Calculated properties

At the DFT-r2SCAN level, a Zn atom (bonded to 4 O; 3.74 Å from the defect) at an O vacancy (charge 0; the missing O was bonded to 1 In, 2 Ga and 1 Zn; nearest metals Zn at 1.7 Å, Ga at 1.8 Å, Ga at 1.9 Å, In at 2.5 Å and Zn at 3.7 Å) in low-density a-InGaZnO₄ (ρ = 5.24 g/cm³) (remark: such values missed their lab check; a learned potential made the glass) shows a C_Q(⁶⁷Zn) of 22.8 MHz and a quadrupole asymmetry parameter η of 0.47.
According to ωB97M-V//r2SCAN+rVV10, bis(acetylacetonato)dicarbonylruthenium adsorbed on a full inhibitor layer of (dimethylamino)trimethylsilane (bound by SiMe3(NMe2) + H* → SiC3H9* + C2H7N; 2.8 per nm²), less one molecule per cell, on amorphous SiO₂ surface with an OH density of 4.1 nm⁻² (1.45 nm² cell) (remark: not checked against measurements; crowded by its periodic images; one patch of a glass that a learned potential made; the slab has a lower form) has a molecular ΔE_ads (negative for binding) of -0.84 eV.
At the HSE06 + one-dimensional multiphonon theory level, Te_O in monoclinic HfO₂ (on the O site with 3 Hf neighbours at a mean 2.08 Å, net spin 0 μB at charge 0 and 1 μB at charge -1) (remark: from an extrapolated curve; near or past the s-wave limit, so it only shows fast capture; such values missed their lab check badly, and real capture can be far faster) shows an electron capture cross-section σn at room temperature via direct multiphonon emission, defect charge q = 0 before capture of 1.2e-14 cm², an electron capture cross-section σn at 150 K via direct multiphonon emission, defect charge q = 0 before capture of 1.3e-14 cm², an electron capture cross-section σn at 450 K via direct multiphonon emission, defect charge q = 0 before capture of 1.2e-14 cm², an electron capture coefficient Cn at room temperature by direct multiphonon capture, initial charge state 0 of 1.2e-07 cm³/s and an Eσ for electron capture near 300 K, initial charge state q = 0 of 0.00 eV.
At the RPBE ΔSCF on r2SCAN+rVV10 geometries level, a surface Ru atom (bonded to H and 9 Ru, and to Si of the adsorbate; 0.1 Å above the adsorbate-free surface's top heavy atom; one of 2 alike) beside reacted SiH3 (split into SiH (on Ru) and 2 × H (on Ru)) on clean Ru(0001) surface (coverage 0.99 per nm²) (remark: its lab check passed, but had no case like this; other products may be lower) shows a Ru 3d5/2 core-level binding energy (CLBE, Fermi-level reference, aligned to one measured peak) of 279.64 eV and a Ru 3d5/2 binding energy shift relative to the substrate peak of -0.36 eV.